The reaction Mo(cht)(CO)3 → Mo(cht)(CO)2* + CO (Mo(cht)(CO)3 = tricarbonyl(cycloheptatriene)molybdenum) at a full inhibitor layer of butylphosphonic acid (bound by BuPO3H2 + OH* → PC4H10O3* + H2O; 3.4 per nm²), less one molecule per cell, on a-SiO2 with an OH site density of 4.1 sites/nm² (in-plane cell area 1.45 nm²) was studied in ωB97M-V//r2SCAN+rVV10 (remark: not checked against measurements; a spectator ligand has slipped on or left its metal; from a constrained structure, not a true saddle; one patch of a glass that a learned potential made; the slab has a lower form), where its apparent barrier (transition state vs. separated reactants) equals 1.20 eV, its activation energy E_a referenced to the adsorbed state equals 1.98 eV and its increase in TS energy caused by the inhibitor, relative to the uninhibited surface, each at its best site equals 0.85 eV.

The reaction Ru(dmbd)(CO)3 → Ru(CO)3* + dmbd* (Ru(dmbd)(CO)3 = tricarbonyl(2,3-dimethylbutadiene)ruthenium) at a full inhibitor layer of butanal (bound by butanal → C4H7O* + ½ H2; 5.6 per nm²), less one molecule per cell, on bare TiN(100) (1.78 nm² cell) was studied in r2SCAN+rVV10 (remark: not checked against measurements; from a constrained structure, not a true saddle; the inhibitors move aside, over an unknown barrier), where its apparent barrier (transition state vs. separated reactants) equals 3.57 eV and its increase in TS energy caused by the inhibitor, relative to the uninhibited surface, each at its best site equals 4.63 eV.

Within r2SCAN+rVV10, the reaction [C4H7O2]* + Hf(NMe2)4 → NMe2* + [C4H7O2]Hf(NMe2)3* (Hf(NMe2)4 = tetrakis(dimethylamido)hafnium) at a full inhibitor layer of butanoic acid (bound by nPrCOOH → C4H7O2* + ½ H2; 6.3 per nm²), less one molecule per cell, on pristine Ru(0001) (in-plane cell area 1.57 nm²) (remark: not checked against measurements; from a constrained structure, not a true saddle) is found to have an apparent barrier (transition state vs. separated reactants) of 5.13 eV and an activation energy E_a referenced to the adsorbed state of 5.73 eV.

The reaction Ru(tmm)(CO)3 → Ru(tmm)(CO)2* + CO (Ru(tmm)(CO)3 = tricarbonyl(trimethylenemethane)ruthenium) at a full inhibitor layer of benzenethiol (bound by PhSH + NH2* → C6H5S* + NH3; 3.4 per nm²), less one molecule per cell, on a-Si3N4 slab terminated by NH2 (4.3 nm⁻²) and NH (4.3 nm⁻²) (in-plane cell area 1.16 nm²) was studied in ωB97M-V//r2SCAN+rVV10 (remark: not checked against measurements; an unconfirmed saddle; its edge-sharing tetrahedra may be unusually reactive; one patch of a glass that a learned potential made; the slab has a lower form), where its apparent barrier (transition state vs. separated reactants) equals 1.70 eV, its activation energy E_a referenced to the adsorbed state equals 2.31 eV and its increase in TS energy caused by the inhibitor, relative to the uninhibited surface, each at its best site equals 0.85 eV.

Within r2SCAN+rVV10, the reaction [C5H4N]* + MoO2Cl2 → Cl* + [C5H4N]MoO2Cl* at a full inhibitor layer of pyridine (bound by pyridine → C5H4N* + ½ H2; 4.7 per nm²), less one molecule per cell, on pristine W(110) (in-plane cell area 1.48 nm²) (remark: not checked against measurements; from a constrained structure, not a true saddle) is found to have an apparent barrier (transition state vs. separated reactants) of -2.74 eV and an activation energy E_a referenced to the adsorbed state of 0.08 eV.

Within rev-vdW-DF2 on r2SCAN+rVV10 geometries, the reaction Sr-O + H2O → Sr-OH + H-O of one molecule with one Sr-O bond in a-SrTiO3 (single typical site, bond length 2.59 Å, first shell of target Sr: 7 O, of leaving O: 1 Ti and 3 Sr, angles to the bond at O: 106°, 110°, 118°) (remark: barely checked against measurements; a learned potential made the glass; other bonds change too; probably about 0.2 eV too low, to judge by coupled cluster on molecules; the search is unsure in glasses with a metal; the attacked bond doesn't fully break) is found to have a relative TS energy ΔE_TS (w.r.t. the gas-phase reactant and guest-free glass) of 0.31 eV and a reaction barrier measured from the molecule's most stable state beside the bond of 0.37 eV.

The reaction Si-O + H2 → Si-H + H-O of one molecule with one Si-O bond in OSG (SiCOH) with two methyl groups per three Si atoms (modeled as Si27C18O45H54) (lowest obtained in a survey of bonds of the same type) was studied in r2SCAN on r2SCAN+rVV10 geometries (remark: barely checked against measurements; the glass is a bond-switching model; probably about 0.2 eV too low, to judge by coupled cluster on molecules), where its relative TS energy ΔE_TS (w.r.t. the gas-phase reactant and guest-free glass) equals 2.50 eV.

The reaction Cl* + Si2H6 → H* + SiH2(SiH3)Cl on Si(100)-2×1:Cl, with a single Cl on every dimer atom (in-plane cell area 1.18 nm²) was studied in ωB97M-V//r2SCAN+rVV10 (remark: r2SCAN+rVV10 missed its lab check on barriers), where its apparent barrier (transition state vs. separated reactants) equals 1.25 eV.

Within r2SCAN on r2SCAN+rVV10 geometries, the reaction Si-H + HF → Si-F + H2 of one molecule with one Si-H bond in hydrogenated amorphous silicon carbonitride (SiCN:H) with 39% H (modelled as Si36N22C28H54) (at one 1.5 Å bond picked for a low transition state, with the attacked Si bonded to 1 H, 2 N and 1 C, and the leaving H to 1 Si) (remark: barely checked against measurements; the glass is a bond-switching model; probably about 0.2 eV too low, to judge by coupled cluster on molecules; the highest of 2 saddles) is found to have a relative TS energy ΔE_TS (w.r.t. the gas-phase reactant and guest-free glass) of 0.78 eV and a reaction barrier measured from the molecule's most stable state beside the bond of 1.04 eV.

Within r2SCAN+rVV10, the reaction Hf(OtBu)4 → Hf(OtBu)3* + OtBu* (Hf(OtBu)4 = tetrakis(tert-butoxo)hafnium) at a full inhibitor layer of butylphosphonic acid (bound by BuPO3H2 → PC4H10O3* + ½ H2; 5.4 per nm²), less one molecule per cell, on pristine Cu(111) (in-plane cell area 1.48 nm²) (remark: not checked against measurements; a surface atom is drawn up, over an unknown barrier; from a constrained structure, not a true saddle; the inhibitors move aside, over an unknown barrier; the reference layer relaxed to a lower form) is found to have an apparent barrier (transition state vs. separated reactants) of 3.10 eV, an activation energy E_a referenced to the adsorbed state of 3.87 eV and an increase in TS energy caused by the inhibitor, relative to the uninhibited surface, each at its best site of 4.13 eV.

Within RPBE//r2SCAN+rVV10, the reaction SiH4(g) → SiH3* + H* (dissociative adsorption; SiH3 goes to the In adatom and H to the In rest atom) at an adatom and the nearest rest atom (bare In and bare In) on bare InN(0001)-2×2 surface with In adatoms (in-plane supercell area 1.30 nm²) (remark: r2SCAN+rVV10 missed its lab check on barriers; its electronic state is in doubt; other bonds change too) is found to have an apparent activation energy (TS relative to the separated reactants) of 0.43 eV.

The reaction O-H* + HfCpCl3 → O-HfCl3* + CpH (HfCpCl3 = trichloro(cyclopentadienyl)hafnium) on a-Al2O3 with an OH site density of 7.2 sites/nm² (in-plane cell area 1.11 nm²) was studied in HSE06-D3(BJ)//r2SCAN+rVV10 (remark: r2SCAN+rVV10 missed its lab check on barriers; a higher saddle may lie on the way; one patch of a glass that a learned potential made; other bonds change too; the slab has a lower form), where its apparent barrier (transition state vs. separated reactants) equals -0.76 eV.